We ran HSE06 hybrid DFT on RhPdZnGa (F-43m) (remark: doubtful: it includes the strain energy of another functional's geometry) and found that its formation energy from the elements is -0.79 eV/atom.
When tetragonal CoPt5Cu4 (No. 123) is calculated with r2SCAN meta-GGA, the formation energy from the elements is -0.16 eV/atom.
When La2Au2Al (P4/mbm) is calculated with r2SCAN+D3(BJ)+SOC (remark: doubtful: it includes the strain energy of another functional's geometry), the formation energy from the elements is -0.76 eV/atom.
When cubic Fr2NiCl6 (No. 225) is calculated with HSE06 hybrid DFT, the formation energy from the elements is -1.26 eV/atom.